First-principles data

| formula | symmetry | system | theory | remark | result | expt. |
|---|---|---|---|---|---|---|
| RbAg₂Cl₃ | Immm, No. 71 | - | PBEsol | - | bulk modulus 28 GPa | - |
| wurtzite-kesterite Ag₂ZnSiS₄ | - | - | BEEF-vdW | - | theoretical maximum gap around the Fermi energy 1.919 eV; theoretical HOMO-LUMO gap 1.919 eV | band gap = 3.28 eV (monoclinic, direct) |
| AuGaSe₂ | I4̄2m, No. 121 | (101)-oriented surface, d_slab = 5.1 Å | r2SCAN | - | electron affinity χ 3.96 eV | - |
| Heusler TiCo₂Al | - | W_Ti, sublattice concentration 1/8 | rev-vdW-DF2 | doubtful: it includes the strain energy of another functional's geometry | substitutional energy 1.63 eV | - |
| HfAuAl | F4̄3m, No. 216 | neutral V_Au, 48-atom supercell, referenced to the pure elements | r²SCAN+D3(BJ)-ATM | - | ΔEf 3.79 eV | - |
| WCrO₄ | Cmmm, No. 65 | (010)-oriented surface, d_slab = 10.0 Å | r2SCAN | not the ground state | density of states within about 0.2 eV of the Fermi energy 0.318 states/eV per atom; spin polarisation near the Fermi level 44.26 %; largest single-site spin moment (m_max) 2.655 Bohr magnetons | - |
| Ba6RhSb2 | P31m | neutral Sb interstitial, 27-atom cell | r2SCAN | - | density of states within about 0.4 eV of the Fermi energy 0.654 states/eV per atom | - |
| MgCdHf2Bi2 | Cmcm | - | r2SCAN | - | formation enthalpy -0.20 eV/atom | - |
| TiSnSe₄ | P3̄m1, No. 164 | Ga_Sn, sublattice concentration 1/8 | PET-OMat-S (machine-learned potential) | doubtful: it includes the strain energy of another functional's geometry | substitutional energy 0.33 eV | - |
| vanadium(III) chloride | C2/m, No. 12 | ultrathin sheet, 1 ML | LDA | - | magnetization M 0.50 μB/atom | - |
| SrMgLaIn | F4̄3m, No. 216 | (110)-oriented surface, d_slab = 11.2 Å | r2SCAN | - | mean nearest-neighbor separation 3.362 Å; distance between the top and bottom atomic planes of the slab 9.062 Å; shortest interatomic distance 3.247 Å | - |
| Ra₂LuSbO₆ | Fm3̄m, No. 225 | neutral Oᵢ, 30-atom supercell | PBEsol | - | maximum host-atom displacement 0.294 Å | - |
| potassium hexabromoosmate(IV) | C2/m, No. 12 | (110)-oriented surface, d_slab = 11.7 Å | HSE06 | - | ionization potential 6.21 eV | - |
| YbBr2 | Pbcn | (001) surface, 10.8 Å film | r2SCAN | - | ionization potential 3.49 eV | - |
| Cu2GeS2Te | Imm2 | - | r2SCAN | - | atomic volume 20.9 Å³ per atom | - |
| CaAlAsO | P6₃mc, No. 186 | (112̄0)-oriented surface, d_slab = 9.7 Å | r²SCAN+D3(BJ) | - | ionization potential 4.86 eV | - |